Calculated properties

P21/c HfO2 co-doped with 6.25% La and 3.12% Ce on the cation sublattice, charge-compensated by vacancies on 1.56% of O sites, stress-free, one quasi-random Hf29La2CeO63 cell | LDA (remark: not checked against measurements) | energy relative to the polar o-phase (Pca2_1) -17.2 meV per formula unit
Mo (bcc) sigma-5 (310)[001] symmetric tilt boundary containing Fe, one solute atom per 0.78 nm² | r2SCAN (remark: only its sign was checked against measurements) | change in ideal work of separation per segregant atom, Rice-Wang thermodynamic model, segregant at its most favourable site on either fracture surface (negative if embrittling) -0.62 eV | change in work of separation per unit area (solute at its most stable site on either fracture surface) -0.13 J/m²
cubic GaAs (gallium arsenide) (F-43m, No. 216), Tl substituting for Ga at the (111) coherent twin boundary, a rotation twin, charge 0, relative to its site in the bulk | r2SCAN (VASP) (remark: not checked against measurements) | site energy E_site in hexagonal (ABA) stacking at a distance of 1.2 Å from the central plane of the fault in the anion-face direction -0.035 eV | relative energy of the site with local cubic stacking 2.0 Å from the fault midplane on the cation-face side -0.005 eV | relative defect energy ΔE at a cubic (k) site 4.5 Å from the fault mid-plane towards the anion-polar face 0.004 eV | relative energy of the site with local cubic stacking 5.3 Å from the fault midplane on the cation-face side 0.000 eV
amorphous InGaZnO4 (a-InGaZnO4), metal with a share of the trapped electrons at an O vacancy holding one H (charge -1; with two electrons trapped on metals) | r2SCAN (remark: such values missed their lab check, which had only other elements; a learned potential made the glass; some sites may ionize in a larger cell; some sites aren't minima in HSE06; some sites include a lasting rearrangement of the glass; most sites are probably less stable than at charge +1) | ¹¹⁵In C_Q magnitude (mean of 36 In sites) 286 MHz | magnitude of the ¹¹⁵In NQCC C_Q, lowest of 36 In-occupied sites 75 MHz | maximum magnitude of the ¹¹⁵In quadrupolar coupling constant C_Q over 36 In sites 530 MHz | standard deviation (1σ) of the magnitude of the ¹¹⁵In quadrupolar coupling constant C_Q over 36 In sites 100 MHz | ¹¹⁵In NMR quadrupolar coupling magnitude abs(C_Q), averaged over the 11 sites with 3 In–O bonds each 339 MHz | ¹¹⁵In NMR quadrupolar coupling magnitude abs(C_Q), averaged over the 16 sites with 4 In–O bonds each 260 MHz